DFT results

Q: What does HSE06 on r2SCAN+rVV10 geometries give for rs-GaN with 16.7 cation% Mg and 16.7 cation% Zr (no applied stress, one SQS realization with cell contents Ga₃₂Mg₈Zr₈N₄₈) (remark: not checked against measurements)?
A: The valence-band-edge shift from the wurtzite phase, referenced to the anions is -0.03 eV and the conduction band edge position relative to the wurtzite conduction band edge, aligned at the anions is 0.14 eV.

Q: What does HSE06 on r2SCAN+rVV10 geometries give for (Zn, Ti) co-doped layered hexagonal GaN with 4.17% Zn and 4.17% Ti on the cation sites, layers held flat (no applied stress, one SQS realization with cell contents Ga₄₄Zn₂Ti₂N₄₈) (remark: not checked against measurements)?
A: The valence-band-edge shift from the wurtzite phase, referenced to the anions is 0.42 eV and the conduction band edge position relative to the wurtzite conduction band edge, aligned at the anions is -0.01 eV.

Q: What does HSE06 on r2SCAN+rVV10 geometries give for planar-constrained hexagonal h-AlN with 33.3% of the cations replaced by Y (no applied stress, one SQS realization with cell contents Al₃₂Y₁₆N₄₈) (remark: not checked against measurements)?
A: The valence-band-edge shift from the wurtzite phase, referenced to the anions is 0.94 eV and the conduction band edge position relative to the wurtzite conduction band edge, aligned at the anions is -0.42 eV.

Q: What does HSE06 on r2SCAN+rVV10 geometries give for B3-type ZnO with cation-site occupancies of 16.7% Na and 16.7% Al (no applied stress, one SQS realization with cell contents Zn₃₂Na₈Al₈O₄₈) (remark: not checked against measurements)?
A: The valence-band-edge shift from the wurtzite phase, referenced to the anions is -0.43 eV and the conduction band edge position relative to the wurtzite conduction band edge, aligned at the anions is -0.05 eV.

Task: estimate the HSE06 on r2SCAN+rVV10 geometries result for Y-substituted Al₀.₈₃Sc₀.₁₇N in the rocksalt structure (Y cation-site fraction 12.5%) (no applied stress, one SQS realization with cell contents Al₃₄Sc₈Y₆N₄₈) (remark: not checked against measurements).
Answer: valence-band-edge shift from the wurtzite phase, referenced to the anions 1.08 eV and conduction band edge position relative to the wurtzite conduction band edge, aligned at the anions -0.93 eV

Task: estimate the HSE06 on r2SCAN+rVV10 geometries result for (Mg, Ti) co-doped layered hexagonal Al₀.₆₇Sc₀.₃₃N with 2.08% Mg and 2.08% Ti on the cation sites, layers held flat (no applied stress, one SQS realization with cell contents Al₃₀Sc₁₆TiMgN₄₈) (remark: not checked against measurements).
Answer: valence-band-edge shift from the wurtzite phase, referenced to the anions 1.21 eV and conduction band edge position relative to the wurtzite conduction band edge, aligned at the anions -0.35 eV

Task: estimate the HSE06 on r2SCAN+rVV10 geometries result for rock salt AlN with compensating vacancies on 4.17% of the cation sites and compensating vacancies on 4.17% of the N sites (Al₄₆N₄₆ supercell, cell shape and volume relaxed to zero stress) (remark: not checked against measurements).
Answer: valence-band-edge shift from the wurtzite phase, referenced to the anions -0.16 eV and conduction band edge position relative to the wurtzite conduction band edge, aligned at the anions -0.50 eV

Q: What does HSE06 on r2SCAN+rVV10 geometries give for rs-AlN with 4.17 cation% Li and 8.33 cation% Ti (no applied stress, one SQS realization with cell contents Al₄₂Ti₄Li₂N₄₈) (remark: not checked against measurements)?
A: The valence-band-edge shift from the wurtzite phase, referenced to the anions is 0.15 eV and the conduction band edge position relative to the wurtzite conduction band edge, aligned at the anions is -1.05 eV.